DFT results

Calculations on a Se atom (in C3H9ClSbSeSi; bonded to Si and Sb; accepting an H bond from O) of the adsorbed product of the step O-SbCl2* + Se(SiMe3)2 → O-SbCl(Se(SiMe3))* + SiMe3Cl (earlier: SbCl3 binds at O-H and loses Cl as HCl) on (101)-oriented α-cristobalite SiO₂ with a single-silanol surface concentration of 4.9 × 10¹⁴ cm⁻² (adsorbate coverage of 0.61 per nm²) with PBEsol ΔSCF on r²SCAN+rVV10 geometries (remark: its lab check passed, but had no case like this; its calibration, in a metal, may not carry over; the product may have lower forms; less sure, as electrons probably drifted into a level that the hole pulls down) yield a core-level Se 3d5/2 binding energy (from the vacuum level of the adsorbate-free surface, calibrated to one measured line) of 59.72 eV. With PBEsol + Landauer transport, we obtain for the H-decorated Σ5(001) twist GB in fcc-Ir (interstitial, 2.71 solute atoms/nm²) (remark: the same calculation in r2SCAN missed its lab check on pure metals' clean boundaries; may not be converged) a specific resistance added to the clean boundary's of 0.023 fΩ m², a specific resistance of 0.624 fΩ m², a mean electron reflection probability of 56.0 % and a Landauer conductance per area of 0.8974 ×10¹⁵ S/m². Calculations on an O atom (bonded to 1 In and 2 Ga; 2.96 Å from the defect) at an O vacancy with one H 2.5 Å away (charge -1; as H on metal; the missing O was bonded to 3 In; the metals nearest to the vacant site are In at 1.6 Å, In at 1.9 Å, In at 2.2 Å, Ga at 3.2 Å and In at 3.5 Å) in amorphous InGaO_x (In/Ga = 1/1) with r2SCAN (remark: not checked against measurements; a learned potential made the glass; metals trap two of the electrons, and in HSE06 such forms are almost never as stable as charge +1; without the cell's charged background, about 0.2 eV higher per unit of positive charge; with the core hole its sign may differ) yield an initial-state O 1s binding-energy shift (relative to its element's mean in the defect-free film) of -0.08 eV and an initial-state O 1s binding-energy shift (relative to the same atom without the defect) of 0.03 eV. Calculations on C on Ge's site next to S on Ge's site in diamond-cubic Ge (space group Fd-3m) (at the measured lattice, charge 0, atom: Ge with 1 C at 1.94 Å and 3 Ge at 2.46 to 2.51 Å, 1.9 Å from the defect) with r2SCAN yield a Bader charge of Ge (ground state) of 0.46 e and a change in the Bader charge of Ge (from the perfect crystal) of 0.46 e. Calculations on AlSb (space group F4̄3m) (fully relaxed (111)[1̄1̄2] shear deformation) with r2SCAN yield a volume change (at 21% shear strain) of -0.6 %, a volume change (at 24.5% shear strain) of -0.7 %, a volume change (at 28% shear strain) of -0.9 % and a volume change (at 31.5% shear strain) of -1.4 %. With harmonic transition-state theory on rev-vdW-DF2, we obtain for the reaction acac* → CH3C(CH)O* + CH3CO* on Al-terminated NiAl(100) (acac: acetylacetonate) (remark: this method missed its lab check on barriers; the barrier may be too low, as DFT didn't follow the whole path) a log10 of the forward rate constant in s⁻¹ (200 °C) of 9.3, a log10 of the forward rate constant in s⁻¹ (300 °C) of 10.2, a log10 of the forward rate constant in s⁻¹ (400 °C) of 10.8 and a log10 of the backward rate constant in s⁻¹ (300 °C, per site at unit coverages) of 4.2. With RPBE, we obtain for CoAl (space group Pm3̄m) (under uniaxial strain perpendicular to (100), in-plane lattice parameters fixed) (remark: not checked against measurements; in r2SCAN an instability sets in before the peak) an ideal strength in uniaxial strain (first peak of the true stress) of 34.4 GPa and an engineering tensile strain at the peak stress of 57 %. Calculations on As_2O≡Ga• near Al₂O₃ on cation-terminated In₀.₅Ga₀.₅As(001) (0.5 Å into the In0.5Ga0.5As from interface 2, the lower cation-terminated (001) face of In0.5Ga0.5As against Al2O3, total charge 0, reaction: Ga-F + H2O → Ga-OH + HF) with HSE06 (remark: one path at one site in one model; an end point may not be fully relaxed; the climb out of an intermediate well exceeds this barrier; more than one step, with one saddle converged; the path dips below its start; not checked against measurements) yield a forward barrier of 0.49 eV. With transition-state theory with Eckart tunneling on PBE0-D3(BJ)//ωB97X-D3(BJ), we obtain for MoClF₅ + HCl → MoCl₂F₄ + HF (gas-phase protonolysis) (remark: the same calculation in ωB97M-V missed its lab check on rates) a log10 of the rate constant in cm³ molecule⁻¹ s⁻¹ (100 °C, high-pressure limit) of -25.7, a log10 of the rate constant in cm³ molecule⁻¹ s⁻¹ (200 °C, high-pressure limit) of -23.1, a log10 of the rate constant in cm³ molecule⁻¹ s⁻¹ (300 °C, high-pressure limit) of -21.3 and a log10 of the rate constant in cm³ molecule⁻¹ s⁻¹ (400 °C, high-pressure limit) of -20.1. Calculations on cyclo[CCHCH2CHCHCHCHCH] adsorbed on Rh(100) with rev-vdW-DF2 yield a shortest bond from adsorbate C to surface Rh of 2.07 Å and a longest C-C bond length within the adsorbate of 1.54 Å. Calculations on the aluminum-silicon pair (Al_{Si}–Si_{N}) in β-Si₃N₄ (3-fold Si-coordinated N site, mean distance 1.74 Å, total magnetic moment 1 μB for q = -1 and 0 μB for q = -2) with HSE06 + one-dimensional multiphonon theory (remark: one charge is never the lowest (negative U); the pair isn't bound at some charges; depends on where the coupling is taken; such values missed their lab check badly, and real capture can be far faster) yield a direct multiphonon capture cross-section at 300 K (electron capture at charge -1) of 2.2e-20 cm², a direct multiphonon capture cross-section at 150 K (electron capture at charge -1) of 1.3e-21 cm², a direct multiphonon capture cross-section at 450 K (electron capture at charge -1) of 1.4e-19 cm², a direct multiphonon capture coefficient at 300 K (electron capture at charge -1) of 3e-13 cm³/s and an activation energy of the capture cross-section near 300 K (electron capture at charge -1) of 0.11 eV. Calculations on B on N's site next to Mg on B's site in h-BN (space group P63/mmc) (at the measured lattice, charge +2, spin 1/2, about Cs symmetry, nucleus: B with 3 N at 1.43 to 1.48 Å, 2.52 Å from the atom with the most spin, mean of 2 alike) with HSE06 yield a quadrupole coupling eQVzz/h of ¹¹B of 3.72 MHz, a field-gradient asymmetry η of 0.23, a net spin on the atom (in its Voronoi cell) of 0.012 electrons, a net s spin on the atom (in its PAW sphere) of 0.003 electrons and a net p spin on the atom (in its PAW sphere) of 0.008 electrons. With r²SCAN+rVV10, we obtain for the etch step HBr(g) → Br (on 2 Ga) + H (on 1 O) (HBr splitting its H-Br bond, starting over Ga and O) on clean β-Ga₂O₃(010) surface (1.37 nm² supercell) (remark: the surface is metastable, as it has a lower form) a highest occupied level of the slab (before the step, relative to vacuum) of -6.44 eV, a lowest unoccupied level of the slab (before the step, relative to vacuum) of -4.57 eV and a change in the cell's outward dipole (with the products adsorbed, from the surface before the step) of 0.14 e Å. Calculations on wurtzite GaN co-doped with Zn (12.5% of cation sites) and Ge (12.5% of cation sites) (0 GPa, Ga₃₆Zn₆Ge₆N₄₈ quasirandom supercell, single configuration, one polar domain) with HSE06 (remark: not checked against measurements) yield an elastic constant C11 of 350 GPa, an elastic constant C12 of 129 GPa, an elastic constant C13 of 95 GPa, an elastic constant C33 of 378 GPa and an elastic constant C44 of 95 GPa. With B3LYP-D4/C-PCM, we obtain for the second intermediate in the aqueous cleavage of the Si-N bond of Si(NHSiH₃)(NH₂)₂-NH₂ (a cluster model of silicon nitride) by water (3 further explicit waters, in pure water, associative path; at this point: adduct) an angle between the new bond and the bond to the leaving group of 176 degrees. Calculations on Ru substituting for W at the tetragonal WSi₂(110)/N-terminated TiN(111) coincidence interface (Γ = 1/0.71 atoms/nm², 4:9 interface supercell, twisted by 0.2°, TiN lattice strained 1.2% and 0.4%) with RPBE (remark: the same calculation in r2SCAN missed its lab check; an idealized interface, with no sites tried inside the TiN; the fracture surfaces are metastable) yield a Rice-Wang change in the work of separation per solute atom (negative if embrittling) (solute on the WSi2 fracture surface) of -0.31 eV. Calculations on the precursor complex in the gas-phase ligand metathesis of Sc(C₂H₅)₂Cl with Zn(C₂H₅)₂ giving Sc(C₂H₅)₃ and Zn(C₂H₅)Cl (S = 0) with ωB97X-D3(BJ) yield a C-Zn Mayer bond order (additional bond between the two reactants) of 0.40 and a total Hirshfeld charge on the first reactant's atoms of -0.10 e. Calculations on interstitial Ru in α-Al2O3 (space group R-3c) (charge +1, spin 1/2, about Ci symmetry, nucleus: Al with 6 O at 1.84 to 1.97 Å, 3.67 Å from the atom with the most spin, mean of 2 alike) with HSE06 (remark: the sign means little, as η is near 1) yield a quadrupole coupling eQVzz/h of ²⁷Al of -2.44 MHz and a field-gradient asymmetry η of 0.90. With PBEsol, we obtain for polar orthorhombic (Pca21) ZrO2 with Ce on 12.5% of the cation sites ((111) film at +2% biaxial strain, one quasi-random Zr28Ce4O64 cell, uniform polarization reversal through the tetragonal structure) (remark: not checked against measurements; probably an upper bound) a switching barrier of 13.9 meV per formula unit. With HSE06 on r²SCAN geometries, we obtain for a Zn atom (bonded to 4 O; 2.99 Å from the defect) at an O vacancy with one H 2.9 Å away (charge -1; as H on metal; the missing O was bonded to 1 Ga and 3 Zn; the metals nearest to the vacant site are Zn at 1.7 Å, Ga at 1.7 Å, Zn at 1.7 Å, Zn at 2.6 Å and Zn at 2.9 Å) in amorphous 1:3:6 indium-gallium-zinc oxide (remark: such values missed their lab check; a learned potential made the glass; metals trap two of the electrons, and in HSE06 such forms are almost never as stable as charge +1) a quadrupole coupling C_Q of ⁶⁷Zn of -19.9 MHz. Calculations on a Ga atom (bonded to 4 O at 1.82 to 1.92 Å) (the higher in coupling of 2 such) in amorphous GaZnO_x (Ga/Zn = 1/2) (pristine structure from quench run 6) with r2SCAN (remark: such values missed their lab check; a learned potential made the glass) yield a quadrupole coupling C_Q of ⁷¹Ga of 14.8 MHz and a field-gradient asymmetry η of 0.71. Calculations on the AlN(101̄0)-supported Re_5 cluster (bare support) (adsorption only, no surface reaction) with rev-vdW-DF2 (remark: the same calculation in r2SCAN+rVV10 missed its lab check; a larger cell may hold a lower, longer shape) yield an energy of the heaped or upright form less the flat-lying form of 0.14 eV. With r2SCAN, we obtain for W at the fcc Cu Σ17(410)[001] symmetric tilt grain boundary (solute on the most highly compressed Cu site, 0.79 nm² of boundary per solute atom) (remark: this method missed its lab check) a segregation energy from a substitutional site in bulk Cu (negative if bound) of 0.54 eV. With PBEsol, we obtain for the GaN(101̄0)-supported Mo_5 cluster (bare support) (most stable cluster geometry obtained, surface reaction not included) (remark: the same calculation in r2SCAN+rVV10 missed its lab check; the intact adatom is only metastable; rests on an intact structure that is metastable against reacting with the surface) an energy to detach one atom as an isolated adatom of 2.25 eV.